Computed values

Sr2ZrTiO6 (I4/m) was studied in HSE06, where its computed smallest direct gap equals 4.157 eV.
the Sc2InN3 (010) surface (Immm) (4.6 Å film) was studied in HSE06, where its computed smallest direct gap equals 2.769 eV.
Bi4Sb2STe8 (C2/m) was studied in r2SCAN, where its computed smallest direct gap equals 0.445 eV.
Within HSE06@PBE, W2Se3Te (Pmc21) is found to have a computed smallest direct gap of 1.372 eV.